monoclinic ordered Zr0.5Ti0.5Si0.5Ge0.5 (space group Pm), (001) in-plane biaxial strain of +1.5%, no out-of-plane cell relaxation by PBEsol => average nearest-neighbour interatomic distance 2.609 Å, shortest Zr–X distance (X in the first shell) 2.690 Å, d_max from Zr to its first coordination shell 2.929 Å
AlB2-type TiB2 (space group P6/mmm), +1.12% shear strain between [0001] and [1-100] by PBE => average nearest-neighbour interatomic distance 1.956 Å, shortest Ti–X distance (X in the first shell) 2.367 Å, d_max from Ti to its first coordination shell 2.393 Å
Mg2AsCl (space group R3m), on the lattice of Mg2PCl by PBEsol => average nearest-neighbour interatomic distance 2.491 Å, mean distance d_avg of the 4 nearest atoms from the As site 2.458 Å
YPtZn (space group I4mm), +0.75% shear strain between [001] and [100] by PBEsol => average nearest-neighbour interatomic distance 2.785 Å, shortest Y–X distance (X in the first shell) 2.820 Å, d_max from Y to its first coordination shell 3.014 Å
rhombohedral PtRh (space group R-3m), shear strain of +3.38% between the [0001] and [11-20] directions by PBEsol => average nearest-neighbour interatomic distance 2.682 Å, shortest Rh–X distance (X in the first shell) 2.682 Å, d_max from Rh to its first coordination shell 2.757 Å
trigonal CdPbSeTe (space group P3m1), cell parameters taken from CdHgSeTe by PBE => average nearest-neighbour interatomic distance 2.768 Å, mean distance d_avg of the 4 nearest atoms from the Pb site 2.992 Å
BiGeS4Sb, isolated sheet, +3.2% in-plane biaxial strain by LDA => average nearest-neighbour interatomic distance 2.667 Å, thickness excluding van der Waals radii 9.495 Å, shortest S–X distance (X in the first shell) 2.513 Å, d_max from S to its first coordination shell 3.011 Å
MgCdCl4, sheet by PBE => average nearest-neighbour interatomic distance 2.559 Å, thickness excluding van der Waals radii 2.856 Å, length of lattice vector a 3.769 Å, unit-cell parameter b 6.572 Å, mean distance d_avg of the 6 nearest atoms from the Cd site 2.654 Å
rhombohedral ordered Sc0.8Al0.2N (space group R-3m), shear strain of +2.4% between the [11-20] and [1-100] directions by PBE => average nearest-neighbour interatomic distance 2.191 Å, shortest N–X distance (X in the first shell) 2.104 Å, d_max from N to its first coordination shell 2.253 Å
trigonal C2NbSi (space group P3m1), +1.5% strain along [1-100], no Poisson relaxation by PBEsol => average nearest-neighbour interatomic distance 1.963 Å, shortest Nb–X distance (X in the first shell) 2.040 Å, d_max from Nb to its first coordination shell 2.166 Å
monoclinic HfSe8TaZr2 (space group P2/m), -3.6% strain along [001], no Poisson relaxation by PBE+D3(BJ) => average nearest-neighbour interatomic distance 2.640 Å, shortest Se–X distance (X in the first shell) 2.605 Å, d_max from Se to its first coordination shell 2.670 Å
tetragonal MoO5V (space group I4mm), cell parameters taken from HfMoO5 by PBEsol => average nearest-neighbour interatomic distance 1.906 Å, mean distance d_avg of the 5 nearest atoms from the V site 1.918 Å
MgAl2S4 (space group Fd-3m), +1% biaxial strain in the (001) plane, other dimensions held by PBEsol => average nearest-neighbour interatomic distance 2.431 Å, shortest Al–X distance (X in the first shell) 2.432 Å, d_max from Al to its first coordination shell 2.443 Å
trigonal ordered Ge0.5Sn0.5S1.5Se0.5 (space group P3m1), (0001) in-plane biaxial strain of -4.5%, no out-of-plane cell relaxation by r2SCAN+D3(BJ) => average nearest-neighbour interatomic distance 2.471 Å, shortest Ge–X distance (X in the first shell) 2.401 Å, d_max from Ge to its first coordination shell 2.404 Å
monoclinic C2SiZr (space group Cm), -3% strain along [001], no Poisson relaxation by PBE => average nearest-neighbour interatomic distance 1.978 Å, shortest Si–X distance (X in the first shell) 1.791 Å, d_max from Si to its first coordination shell 2.012 Å
orthorhombic CoFe4 (space group Fmmm), (001) in-plane biaxial strain of +2%, no out-of-plane cell relaxation by PBEsol => average nearest-neighbour interatomic distance 2.437 Å, shortest Co–X distance (X in the first shell) 2.427 Å, d_max from Co to its first coordination shell 2.474 Å
orthorhombic O5Ta2 (space group Pmmn), (001) in-plane biaxial strain of +1%, no out-of-plane cell relaxation by PBE => average nearest-neighbour interatomic distance 1.939 Å, shortest Ta–X distance (X in the first shell) 1.898 Å, d_max from Ta to its first coordination shell 2.246 Å
triclinic ReSSe (space group P-1), (001) in-plane biaxial strain of +2%, no out-of-plane cell relaxation by PBE+D3(BJ) => average nearest-neighbour interatomic distance 2.425 Å, shortest Se–X distance (X in the first shell) 2.476 Å, d_max from Se to its first coordination shell 2.652 Å
orthorhombic ordered NaTa0.5Nb0.5O3 (space group Amm2), +2.4% strain along [010], no Poisson relaxation by PBE => average nearest-neighbour interatomic distance 2.033 Å, shortest Ta–X distance (X in the first shell) 1.929 Å, d_max from Ta to its first coordination shell 2.128 Å
rhombohedral ordered InGa0.5Al0.5O3 (space group R3), (0001) in-plane biaxial strain of +1.6%, no out-of-plane cell relaxation by PBE => average nearest-neighbour interatomic distance 2.019 Å, shortest Al–X distance (X in the first shell) 1.976 Å, d_max from Al to its first coordination shell 2.001 Å
monoclinic In3SSeTe (space group Cm), (100) in-plane biaxial strain of +2%, no out-of-plane cell relaxation by PBE+D3(BJ) => average nearest-neighbour interatomic distance 2.656 Å, shortest S–X distance (X in the first shell) 2.549 Å, d_max from S to its first coordination shell 2.602 Å
Pd2AuAgZn2 (space group P-6m2), on the lattice of Li2AuAgZn2 by PBE => average nearest-neighbour interatomic distance 2.651 Å, mean distance d_avg of the 14 nearest atoms from the Pd site 2.919 Å
MnP-type FeP, shear strain of +2.25% between the [010] and [001] directions by PBEsol => average nearest-neighbour interatomic distance 2.215 Å, shortest Fe–X distance (X in the first shell) 2.215 Å, d_max from Fe to its first coordination shell 2.323 Å
orthorhombic HORb (space group Cmcm), shear strain of +1.5% between the [010] and [001] directions by r2SCAN => average nearest-neighbour interatomic distance 1.554 Å, shortest Rb–X distance (X in the first shell) 2.736 Å, d_max from Rb to its first coordination shell 3.202 Å